Sb4 Te3 (No. 166) was studied in DFT-PBEsol, where its theoretical band gap equals 0.00 eV.

Within DFT-PBEsol, NbAsTe (C2/m) is found to have a theoretical band gap of 0.00 eV.

A freestanding sheet of Br2 Se1 Sr2 (No. 166) (layer count 2) was studied in HSE12, where its theoretical band gap equals 4.76 eV.

Within DFT-HSE06, intermetallic ZrVAg<sub>2</sub>Ga<sub>4</sub> (No. 99) is found to have a theoretical band gap of 0.00 eV.

The (100) surface of CrP2 (C2/m) (14.1 Å film) was studied in MS1, where its theoretical band gap equals 0.00 eV.

the manganese zirconium sulfide Mn<sub>2</sub>Zr<sub>3</sub>S<sub>8</sub> (No. 12) was studied in DFT-r2SCAN, where its theoretical band gap equals 0.45 eV.

Within DFT-HSE06, LaAg2AlIn (P4/mmm) is found to have a theoretical band gap of 0.00 eV.

Within HSEsol, the (100) surface of TaFe2Pt (I-4m2) (7.4 Å film) is found to have a theoretical band gap of 0.00 eV.

The (110) surface of ordered Ge<sub>0.25</sub>Si<sub>0.75</sub> (No. 122) (15.5 Å layer with hydrogen surface passivation) was studied in LAK, where its theoretical band gap equals 1.45 eV.

The (100) surface of As1 Ba1 F1 Mg1 (No. 129) (slab thickness = 13.1 Å) was studied in DFT-HSE06, where its theoretical band gap equals 2.01 eV.

The (110) surface of gold oxide AuO (No. 88) (slab thickness = 7.2 Å) was studied in MS0 (remark: doubtful: the gap is so narrow that the bands may be crossed or inverted), where its theoretical band gap equals 0.03 eV.

Within HSE03+SOC, the (001) surface of intermetallic Au<sub>3</sub>Cu<sub>2</sub> (No. 12) (slab thickness = 8.9 Å) is found to have a theoretical band gap of 0.00 eV.